DFT results

crystal & symmetry & functional & imaginary refractive index k of the film at 193 nm & n$_{film}$(193 nm) & film thickness required to reach an optical density of 3 at 193 nm [nm] \\
\hline
tetragonal intermetallic Nb$_{5}$AlSn$_{2}$ & I4/mcm & r2SCAN, with independent particles & 1.97 & 1.98 & 54 \\
rhombohedral intermetallic Ta$_{8}$InSn & R$\bar{3}$m & r2SCAN, with independent particles & 2.71 & 1.55 & 40 \\